Calculated properties

crystal; symmetry; system; theory; remark; result
TiBiAl₂O₆; R3, #146; neutral vacancy on the O sublattice (V_O) (site 2 of 2), 40-atom cell; DFT-r2SCAN; -; "electron spin polarization in an energy window around EF 98.46 %; net μ_spin per cell 4 μB; largest single-site spin moment (m_max) 0.770 μB"
Ti₂Nb₂CN₃; P4mm, #99; neutral C on the N site (C_N) (site 3 of 3), 32-atom cell, from the pure elements; r2SCAN+SOC; -; formation energy E_f 0.82 eV
RuIr₃; R3̄m, #166; (112̄0)-oriented surface, 8.1 Å film; DFT-r2SCAN; -; γ_surf 3.12 J m-2
Ba2Cu3O5; Immm; -; r2SCAN+rVV10; -; atomic volume 13.6 Å3/atom
Ni2P2O7; C2/m; (110) surface, 14.9 Å film; vdW-DF-cx; not the ground state; ionization potential (IP) 6.26 eV
BiSbSTe2; P1; neutral Sb vacancy (3-fold site), 30-atom cell, from the pure elements; DFT (LDA); doubtful: it includes the strain energy of another functional's geometry; formation energy E_f 1.74 eV
TiAgAl₂; P4mm, #99; (110)-oriented surface, 8.4 Å film; DFT-HSE06; -; DOS within ~0.2 eV of EF 0.415 states/eV per atom
Ga6AlAsSb6; R3m; neutral Sb-on-Ga antisite (site 2 of 6), 42-atom cell; DFT-r2SCAN; -; DOS within ~0.4 eV of EF 0.094 states/eV per atom
ZrS₂; -; sheet; DFT-r2SCAN; -; electron affinity χ 5.23 eV
Y₅PtS₄; I4/mmm, #139; (100)-oriented surface, 5.9 Å film; DFT-HSE06; -; DOS within ~0.2 eV of EF 0.462 states/eV per atom
Ca₂PtNi₃; R3̄m, #166; Ti on the Ca site (Ti_Ca), 1 in 8; MS-B86bl; -; DOS within ~0.4 eV of EF 0.812 states/eV per atom
Ca₂Au₂PSb; P3m1, #156; neutral vacancy on the Ca sublattice (V_Ca) (site 2 of 2), 24-atom cell; DFT-HSE06; doubtful; DOS within ~0.4 eV of EF 0.203 states/eV per atom